Calculated properties

When a tetragonal AuPd(1 0 0) slab (space group P4/nmm) (5.7 Å slab) is calculated with DFT-LDA (remark: doubtful: it includes the strain energy of another functional's geometry), the surface energy is 1.91 J m⁻².

When rhombohedral Ge$_4$Se$_3$S (space group R3m) is calculated with rev-vdW-DF2, the ΔH$_f$ is -0.35 eV atom⁻¹.

We ran DFT-LDA on a free-standing 2D crystal of orthorhombic MoNbSe$_4$ (space group Pmma) (3-layer-thick film) and found that its density of electronic states g(E) within roughly 0.2 eV on either side of the Fermi level is 0.650 states/eV per atom.

We ran GGA-PBE on the (100) surface of SnSi2CGe2 (space group I-4m2) (3.7 Å film) (remark: doubtful: it includes the strain energy of another functional's geometry) and found that its surface energy is 0.46 J m⁻².

When monoclinic Ni$_3$Co$_2$Fe (space group C2/m) is calculated with GGA-PBEsol, the shortest interatomic distance is 2.442 Å.

When a free-standing 2D crystal of CdI2-type MgBr$_2$ (space group P$\bar{3}$m1) (1 layer thick) is calculated with PBE+D3(BJ), the mean nearest-neighbour (NN) spacing is 2.677 Å, the thickness d from the bottommost to the topmost atom is 3.035 Å and the cell parameter a is 3.820 Å.

We ran GGA-PBE on a substitutional Sb impurity at the Si site (SbSi) in orthorhombic Pt$_2$GeSi (space group Pmc2$_1$) (with 25% antimony and +1% equibiaxial strain parallel to (001) in the ordered crystal's frame) and found that its density of electronic states g(E) within roughly 0.4 eV on either side of the Fermi level is 0.292 states/eV per atom.

We ran PBE+D3(BJ) on a free-standing 2D crystal of monoclinic MoTaSe$_4$ (space group Cm) (1 layer thick) and found that its cleavage energy E$_{cl}$ is 0.61 J m⁻².

We ran r2SCAN+rVV10 on an orthorhombic GeZrO$_4$(0 1 0) slab (space group Cmmm) (10.0 Å slab) (remark: doubtful: it includes the strain energy of another functional's geometry) and found that its surface energy is 1.61 J m⁻².

We ran PBE+D3(BJ) on a free-standing 2D crystal of hexagonal MoSeTe (space group P6$_3$mc) (2-layer-thick film) and found that its electron band mass is 0.59 m_e.

We ran GGA-PBEsol on a substitutional Sn impurity at the In site (SnIn) in rhombohedral Al$_3$InO$_6$ (space group R3) (1 of 4 replaced) and found that its total magnetization of the cell is 0.924 μ_B and its highest spin moment of any atom is 0.311 μ_B.

We ran DFT-LDA on orthorhombic BiPdCs$_2$As (space group Amm2) and found that its ΔH$_f$ is -0.53 eV atom⁻¹.

When an orthorhombic Sn$_2$CuAu(0 1 0) slab (space group Imm2) (15.7 Å slab) is calculated with GGA-PBEsol, the WF is 4.53 eV.

We ran PET-OMAD-S (machine-learned potential) on a free-standing 2D crystal of Si$_5$GeP$_6$ and found that its ΔH$_f$ is -0.10 eV atom⁻¹.

We ran GGA-PBEsol on Li4CaPbTa4O14 (space group Cmmm) and found that its mean Ca–neighbor distance (12 nearest neighbors) is 2.738 Å.

When Hf5CN4 (space group I4/m) is calculated with GGA-PBE, the density of electronic states g(E) within roughly 0.4 eV on either side of the Fermi level is 0.279 states/eV per atom.